r²SCAN + harmonic transition-state theory gives V_O near the interface of orthorhombic Hf<sub>0.5</sub>Zr<sub>0.5</sub>O<sub>2</sub> with its (100) face on amorphous SiO<sub>2</sub> (0.7 Å into the orthorhombic Hf0.5Zr0.5O2 from interface 1, total charge +2, reaction: H in the O vacancy + H on a nearby anion → the vacancy + H2) (remark: one path at one site in one model; only H's modes are counted; no tunnelling; not checked against measurements) a ratio of forward rate constants for H and D, k<sub>f</sub>(H)/k<sub>f</sub>(D), at 125 °C of 3.1, a ratio of forward rate constants for H and D, k<sub>f</sub>(H)/k<sub>f</sub>(D), at 400 °C of 2.2, a KIE (k<sub>H</sub>/k<sub>D</sub>) of the reverse reaction at 125 °C of 2.4 and a KIE (k<sub>H</sub>/k<sub>D</sub>) of the reverse reaction at 400 °C of 2.1. r²SCAN + harmonic transition-state theory predicts that a Si dangling bond (backed by three Si, a model of the Pb1 centre) near the interface of SiO2 on Si(001) (0.6 Å into the Si from interface 2, total charge 0, reaction: Si-H + HCl → Si-Cl + H2) (remark: one path at one site in one model; only H's modes are counted; no tunnelling; not checked against measurements) has a ratio of forward rate constants for H and D, k<sub>f</sub>(H)/k<sub>f</sub>(D), at 125 °C of 2.1, a ratio of forward rate constants for H and D, k<sub>f</sub>(H)/k<sub>f</sub>(D), at 400 °C of 1.7, a KIE (k<sub>H</sub>/k<sub>D</sub>) of the reverse reaction at 125 °C of 1.9 and a KIE (k<sub>H</sub>/k<sub>D</sub>) of the reverse reaction at 400 °C of 1.9.